At the r²SCAN on r²SCAN+rVV10 geometries level, an M-phase (P21/c) HfO$_2$ (111) film with 6 layers of metal ions and vacuum on both sides (bare film, 1 Hf replaced by La with 1 H at interstitial sites per 49 Å², dopants one cation layer below the surface) (remark: not checked against measurements) shows a solution energy with chemical potentials set by H$_2$O, hexagonal La$_2$O$_3$ and monoclinic HfO$_2$ of -0.069 eV per La and an E$_{vac}$ offset change vs. undoped film (dopant-side face − far face) of -0.29 eV.